Simulation summary

compound, space group, method, electron effective mass [m_e]
Br6I3LiRb2, C2/m, mBEEF, 1.05